As in place of Si at the Σ = 5 (310) symmetric tilt grain boundary (tilt axis [001]) in fluorite CoSi2 (replacing Si at the most open boundary site, coverage of one solute atom per 0.89 nm²) was studied in r2SCAN (remark: not checked against measurements), where its E_seg vs. substitutional solute in bulk CoSi2 (E_seg < 0: segregation favored) equals -0.73 eV.